Q: What does PBEsol give for a (10-10) film of FePt2 (about 13 Å thick, with Ru for the outermost Fe)?
A: The average distance from each atom to its closest neighbor is 2.587 Å, the thickness between the outermost atoms is 10.94 Å and the separation between a replacement atom and the closest atom in the rest of the thin film is 2.564 Å.

Q: What does r²SCAN give for a (11-20) slab of B2NP (R3m, No. 160) (5.8 Å film)?
A: The average distance from each atom to its closest neighbor is 1.618 Å, the film thickness (nucleus to nucleus) is 5.808 Å and the shortest interatomic distance is 1.423 Å.

Task: estimate the PBEsol result for a (010)-cut slab of Sc2PtPdGa4 (about 8 Å thick (on the ordered crystal's own axes), with Al for the outermost Ga).
Answer: average distance from each atom to its closest neighbor 2.563 Å, thickness between the outermost atoms 6.451 Å and separation between a replacement atom and the closest atom in the rest of the thin film 2.477 Å

Q: What does r²SCAN give for the (001) surface of Sr2P (Fd-3m) (12.5 Å film)?
A: The average distance from each atom to its closest neighbor is 2.981 Å, the film thickness (nucleus to nucleus) is 9.579 Å and the shortest interatomic distance is 2.932 Å.

Q: What does HSE06 give for a (11-20) slab of Ga4BP5 (R3m, No. 160) (7.4 Å film)?
A: The average distance from each atom to its closest neighbor is 2.213 Å, the film thickness (nucleus to nucleus) is 6.311 Å and the shortest interatomic distance is 1.915 Å.

Task: estimate the r²SCAN result for a (110) slab of Hf4NbC2N3 (I4mm, No. 107) (6.8 Å film).
Answer: average distance from each atom to its closest neighbor 2.186 Å, film thickness (nucleus to nucleus) 4.733 Å and shortest interatomic distance 2.089 Å

Task: estimate the r²SCAN result for a (100) slab of ScRh2Si2 (I4/mmm, No. 139) (7.9 Å film).
Answer: average distance from each atom to its closest neighbor 2.447 Å, film thickness (nucleus to nucleus) 6.136 Å and shortest interatomic distance 2.315 Å

Task: estimate the r²SCAN result for a (010) slab of La5Ag4 (C2/m, No. 12) (6.0 Å film).
Answer: average distance from each atom to its closest neighbor 3.027 Å, film thickness (nucleus to nucleus) 4.294 Å and shortest interatomic distance 2.877 Å

Task: estimate the HSE06 result for a (001) slab of K2TiBr4I2 (C2/m, No. 12) (6.2 Å film).
Answer: average distance from each atom to its closest neighbor 2.752 Å, film thickness (nucleus to nucleus) 3.851 Å and shortest interatomic distance 2.502 Å

Q: What does r²SCAN give for a (100) slab of LaRuGe3 (I4mm, No. 107) (4.4 Å film)?
A: The average distance from each atom to its closest neighbor is 2.592 Å, the film thickness (nucleus to nucleus) is 2.519 Å and the shortest interatomic distance is 2.444 Å.

Task: estimate the r²SCAN result for a (100) slab of Si7C (I-42m, No. 121) (5.2 Å film).
Answer: average distance from each atom to its closest neighbor 2.081 Å, film thickness (nucleus to nucleus) 3.819 Å and shortest interatomic distance 1.928 Å

Q: What does r²SCAN give for a (11-20) slab of BaAuGe (P-6m2, No. 187) (6.7 Å film)?
A: The average distance from each atom to its closest neighbor is 2.803 Å, the film thickness (nucleus to nucleus) is 4.496 Å and the shortest interatomic distance is 2.487 Å.

Task: estimate the PBEsol result for a (100)-cut slab of Y2RhSi2 (about 13 Å thick (on the ordered crystal's own axes), with Lu for the outermost Y).
Answer: average distance from each atom to its closest neighbor 2.640 Å, thickness between the outermost atoms 11.82 Å and separation between a replacement atom and the closest atom in the rest of the thin film 2.867 Å

Task: estimate the HSE06 result for a (11-20) slab of LaYCu2O4 (P-3m1, No. 164) (3.7 Å film).
Answer: average distance from each atom to its closest neighbor 1.886 Å, film thickness (nucleus to nucleus) 2.036 Å and shortest interatomic distance 1.787 Å

Q: What does r²SCAN+D3(BJ) give for a nanosheet of TiTe2 (P63mc, No. 186) (2 layers)?
A: The average distance from each atom to its closest neighbor is 2.764 Å, the thickness between the outermost atoms is 10.24 Å and the average interlayer spacing is 6.804 Å.

Task: estimate the r²SCAN result for a (111) slab of NiCd3 (Pm-3m, No. 221) (4.7 Å film).
Answer: average distance from each atom to its closest neighbor 2.704 Å, film thickness (nucleus to nucleus) 2.702 Å and shortest interatomic distance 2.704 Å